Computed values

When Mg2In3Sn2 [P-1] is calculated with DFT (r2SCAN), the nearest neighbours (Mg–Sn) is 3.14 Å and the nearest neighbours (In–In) is 3.16 Å.
When Hf3Mn2Ni [P4/mmm] is calculated with DFT (r2SCAN), the nearest neighbours (Hf–Mn) is 2.66 Å and the nearest neighbours (Hf–Ni) is 2.75 Å.
When NaPuMo2O8 [I-4] is calculated with r²SCAN+U, the nearest neighbours (Mo–O) is 1.78 Å, the nearest neighbours (Pu–O) is 2.44 Å and the nearest neighbours (Na–O) is 2.49 Å.
When Y2Cu3ZnGa4 [P-4m2] is calculated with DFT (r2SCAN), the nearest neighbours (Cu–Ga) is 2.35 Å, the nearest neighbours (Zn–Ga) is 2.48 Å and the nearest neighbours (Y–Ga) is 3.11 Å.
When Ag12ZnAl6 [R-3] is calculated with DFT (r2SCAN), the nearest neighbours (Ag–Al) is 2.77 Å and the nearest neighbours (Ag–Zn) is 2.86 Å.
When Mo2Rh5Pt5 [C2/m] is calculated with DFT (r2SCAN), the nearest neighbours (Mo–Rh) is 2.66 Å, the nearest neighbours (Rh–Rh) is 2.67 Å, the nearest neighbours (Rh–Pt) is 2.69 Å and the nearest neighbours (Mo–Pt) is 2.70 Å.
We ran DFT (r2SCAN) on CaPtGeSi [Cmcm] and found that its nearest neighbours (Pt–Si) is 2.41 Å, its nearest neighbours (Pt–Ge) is 2.48 Å and its nearest neighbours (Ca–Ge) is 3.19 Å.
When CsLaCuO3 [C2/m] is calculated with DFT (r2SCAN), the nearest neighbours (Cu–O) is 1.91 Å, the nearest neighbours (La–O) is 2.43 Å and the nearest neighbours (Cs–O) is 2.97 Å.
When RbYZnS3 [Cmcm] is calculated with r²SCAN+rVV10, the nearest neighbours (Zn–S) is 2.30 Å, the nearest neighbours (Y–S) is 2.74 Å and the nearest neighbours (Rb–S) is 3.34 Å.
We ran DFT (r2SCAN) on Ba2AlSn2F11 [P3_2] and found that its nearest neighbours (Al–F) is 1.77 Å, its nearest neighbours (Sn–F) is 2.03 Å and its nearest neighbours (Ba–F) is 2.57 Å.
We ran r²SCAN+rVV10 on Ca2CI [P2/m] and found that its nearest neighbours (C–C) is 1.32 Å, its nearest neighbours (Ca–C) is 2.37 Å and its nearest neighbours (Ca–I) is 3.20 Å.
When Sr2TbInS5 [Cmc21] is calculated with DFT (r2SCAN), the nearest neighbours (In–S) is 2.40 Å, the nearest neighbours (Tb–S) is 2.69 Å and the nearest neighbours (Sr–S) is 2.99 Å.
When C6H7ClO4S [P212121] is calculated with r²SCAN+rVV10, the nearest neighbours (C–H) is 1.09 Å, the nearest neighbours (C–C) is 1.33 Å, the nearest neighbours (O–S) is 1.43 Å, the nearest neighbours (C–O) is 1.47 Å and the nearest neighbours (C–Cl) is 1.74 Å.
When TiPt12In3 [P4/mmm] is calculated with DFT (r2SCAN), the nearest neighbours (Pt–Pt) is 2.74 Å, the nearest neighbours (Ti–Pt) is 2.74 Å and the nearest neighbours (Pt–In) is 2.82 Å.
We ran DFT (r2SCAN) on Cs2Tl3NpO6 [C2/m] and found that its nearest neighbours (Np–O) is 1.96 Å, its nearest neighbours (Tl–O) is 2.44 Å and its nearest neighbours (Cs–O) is 2.96 Å.
When MgMnSe2 [R3m] is calculated with r²SCAN+rVV10, the nearest neighbours (Mn–Se) is 2.53 Å and the nearest neighbours (Mg–Se) is 2.55 Å.